Computed values

- Al4N3F3 [C2], (100) surface, 16.2 Å film: PBE+D3(BJ) electron affinity 3.08 eV
- NiCu2 [Immm], (100) surface, 6.2 Å film: PBEsol average nearest-neighbour interatomic distance 2.417 Å, film thickness (nucleus to nucleus) 4.894 Å, separation of the closest pair of atoms 2.341 Å